Calculated properties

gaseous Co(acac)3⁺ (doublet, cation of: tris(acetylacetonato)cobalt) was studied in ωB97X-D3(BJ), where its minimum Co–O distance between central atom and ligand equals 1.835 Å, its longest Co–O distance from the central atom to a ligand equals 1.955 Å, its smallest O–Co–O bond angle equals 86 ° and its max. bond angle O-Co-O equals 177 °.